First-principles data

Compound	Symmetry	System	Theory	Remark	Result
(100)-oriented UCuBi2 surface	P4/nmm	6.8 Å thick film	PBEsol	not the ground state	avg. NN distance rNN 2.898 Å; distance between the top and bottom atomic planes of the slab 4.803 Å; minimum atomic pair distance r_min 2.670 Å
(100)-oriented BaCa2Au2 surface	I4/mmm	7.2 Å thick film	r2SCAN	-	avg. NN distance rNN 3.021 Å; distance between the top and bottom atomic planes of the slab 5.350 Å; minimum atomic pair distance r_min 2.745 Å
RhCo2Ni2Al5	P4/mmm	(101) surface, 5.6 Å film	PBEsol	-	avg. NN distance rNN 2.400 Å; distance between the top and bottom atomic planes of the slab 5.284 Å; minimum atomic pair distance r_min 2.358 Å
(10-11)-oriented BaMg2P2O8 surface	P-3	8.0 Å thick film	HSE06	-	avg. NN distance rNN 1.680 Å; distance between the top and bottom atomic planes of the slab 6.499 Å; minimum atomic pair distance r_min 1.515 Å
(10-10)-oriented MgSn5 surface	P-62m	9.8 Å thick film	PBEsol	-	avg. NN distance rNN 3.054 Å; distance between the top and bottom atomic planes of the slab 7.609 Å; minimum atomic pair distance r_min 3.034 Å
(100)-oriented Ga2Al5N7 surface	C2/m	9.1 Å thick film	HSE06	doubtful: the cells may differ in a second way, such as a distortion that only some of them made, so their differences needn't come from the stated change	avg. NN distance rNN 1.919 Å; distance between the top and bottom atomic planes of the slab 9.934 Å; minimum atomic pair distance r_min 1.845 Å
CrIr2	P-62m	(10-10) surface, 6.2 Å film	PBEsol	-	avg. NN distance rNN 2.497 Å; distance between the top and bottom atomic planes of the slab 4.238 Å; minimum atomic pair distance r_min 2.479 Å
(110)-oriented AgSnSb surface	F-43m	7.1 Å thick film	r2SCAN	-	avg. NN distance rNN 2.814 Å; distance between the top and bottom atomic planes of the slab 4.971 Å; minimum atomic pair distance r_min 2.769 Å
(10-10)-oriented Zr3IrGa5 surface	P-62m	23.0 Å thick film	r2SCAN	-	avg. NN distance rNN 2.620 Å; distance between the top and bottom atomic planes of the slab 21.73 Å; minimum atomic pair distance r_min 2.531 Å
(100)-oriented FeRh2Co surface	I-4m2	5.5 Å thick film	PBEsol	-	avg. NN distance rNN 2.548 Å; distance between the top and bottom atomic planes of the slab 3.599 Å; minimum atomic pair distance r_min 2.528 Å
(110)-oriented Ca3Mg2Ag surface	P4/mmm	5.2 Å thick film	r2SCAN	-	avg. NN distance rNN 3.122 Å; distance between the top and bottom atomic planes of the slab 4.382 Å; minimum atomic pair distance r_min 2.984 Å
(010)-oriented VWAsP surface	Pmn21	17.1 Å thick film	r2SCAN	-	avg. NN distance rNN 2.429 Å; distance between the top and bottom atomic planes of the slab 16.35 Å; minimum atomic pair distance r_min 2.359 Å
(010)-oriented Na2Li2NpO5 surface	Cm	6.7 Å thick film	PBEsol	-	avg. NN distance rNN 2.053 Å; distance between the top and bottom atomic planes of the slab 4.692 Å; minimum atomic pair distance r_min 1.933 Å
(100)-oriented SrIrSi surface	P4/nmm	12.2 Å thick film	r2SCAN	-	avg. NN distance rNN 2.602 Å; distance between the top and bottom atomic planes of the slab 11.06 Å; minimum atomic pair distance r_min 2.299 Å
(100)-oriented Cs3NaTe4 surface	Immm	8.6 Å thick film	r2SCAN	-	avg. NN distance rNN 3.238 Å; distance between the top and bottom atomic planes of the slab 7.000 Å; minimum atomic pair distance r_min 2.767 Å
(110)-oriented β-cobalt pyroarsenate surface	C2/m	5.0 Å thick film	HSE06	-	avg. NN distance rNN 1.742 Å; distance between the top and bottom atomic planes of the slab 4.208 Å; minimum atomic pair distance r_min 1.664 Å
(11-20)-oriented BaPdZnAl surface	R3m	8.7 Å thick film	r2SCAN	-	avg. NN distance rNN 2.706 Å; distance between the top and bottom atomic planes of the slab 7.764 Å; minimum atomic pair distance r_min 2.441 Å
(10-10)-oriented HfPo surface	P63/mmc	6.4 Å thick film	r2SCAN	-	avg. NN distance rNN 3.016 Å; distance between the top and bottom atomic planes of the slab 5.504 Å; minimum atomic pair distance r_min 3.005 Å
(11-20)-oriented Hf2WTiC4 surface	R3m	7.9 Å thick film	r2SCAN	-	avg. NN distance rNN 2.122 Å; distance between the top and bottom atomic planes of the slab 6.479 Å; minimum atomic pair distance r_min 1.998 Å
(010)-oriented ZrMnP surface	Pnma	5.4 Å thick film	PBEsol	-	avg. NN distance rNN 2.425 Å; distance between the top and bottom atomic planes of the slab 3.636 Å; minimum atomic pair distance r_min 2.310 Å
SrAu2SiSe4	I222	(100) surface, 16.4 Å film	r2SCAN	-	avg. NN distance rNN 2.436 Å; distance between the top and bottom atomic planes of the slab 16.83 Å; minimum atomic pair distance r_min 2.248 Å
Ag2TeS	Cmc21	(110) surface, 12.2 Å film	PBEsol	-	avg. NN distance rNN 2.497 Å; distance between the top and bottom atomic planes of the slab 10.46 Å; minimum atomic pair distance r_min 2.404 Å
La3In2Ge	-	(10-10) film, about 9 Å thick (on the ordered crystal's own axes), with Ga for the outermost In	PBEsol	-	avg. NN distance rNN 2.974 Å; thickness d from the bottommost to the topmost atom 7.183 Å; substituent–host NN distance in the slab 2.884 Å
(100)-oriented BaMgAu2Ga surface	I-4m2	6.6 Å thick film	r2SCAN	-	avg. NN distance rNN 2.803 Å; distance between the top and bottom atomic planes of the slab 4.363 Å; minimum atomic pair distance r_min 2.628 Å
(10-10)-oriented KAg2 surface	P63/mmc	9.9 Å thick film	r2SCAN	-	avg. NN distance rNN 3.004 Å; distance between the top and bottom atomic planes of the slab 9.353 Å; minimum atomic pair distance r_min 2.747 Å
(11-20)-oriented Ta2CN surface	P3m1	4.8 Å thick film	r2SCAN	-	avg. NN distance rNN 2.019 Å; distance between the top and bottom atomic planes of the slab 3.491 Å; minimum atomic pair distance r_min 2.004 Å
NbSnS4	C2/m	sheet, 1 layer	r²SCAN+D3(BJ)	-	avg. NN distance rNN 2.498 Å; thickness d from the bottommost to the topmost atom 2.871 Å; cell parameter a 3.525 Å; lattice parameter b 6.429 Å
Re2SSeTe2	P-1	nanosheet, 1-layer slab	r²SCAN+D3(BJ)	-	avg. NN distance rNN 2.480 Å; thickness d from the bottommost to the topmost atom 3.450 Å; cell parameter a 6.774 Å; lattice parameter b 6.986 Å
(0001)-oriented MgGa2 surface	P63/mmc	3.4 Å thick film	r2SCAN	-	avg. NN distance rNN 2.621 Å; distance between the top and bottom atomic planes of the slab 2.540 Å; minimum atomic pair distance r_min 2.540 Å
GdCu2Si2	I4/mmm	(100) surface, 5.9 Å film	PBEsol	-	avg. NN distance rNN 2.464 Å; distance between the top and bottom atomic planes of the slab 4.236 Å; minimum atomic pair distance r_min 2.315 Å
(110)-oriented ThAu2In surface	Fm-3m	5.0 Å thick film	r2SCAN	-	avg. NN distance rNN 2.985 Å; distance between the top and bottom atomic planes of the slab 3.119 Å; minimum atomic pair distance r_min 2.917 Å
(11-20)-oriented PtSbSe surface	P3m1	7.8 Å thick film	r2SCAN	-	avg. NN distance rNN 2.526 Å; distance between the top and bottom atomic planes of the slab 6.819 Å; minimum atomic pair distance r_min 2.438 Å